r2SCAN meta-GGA gives the (111) facet of ordered Ba0.5Sr0.5Pd [Fm-3m] a work function Φ of 2.1 eV.

r2SCAN+rVV10 predicts that the (010) facet of InTlO2Br2 [P2/c] has an ionization energy (IE) calculated with a semilocal XC functional of 7.44 eV and an electron affinity (semilocal DFT) of 5.82 eV.